Calculated properties

double perovskite Cs₂AgScBr₆
functional: r2SCAN, without spin-orbit coupling, averaged at 300 K, over all directions
average effective mass of holes: 0.88 m_e

double perovskite Sr₂AlSbO₆
functional: r2SCAN+rVV10, without spin-orbit coupling, averaged at 300 K, over all directions
average effective mass of holes: 1.69 m_e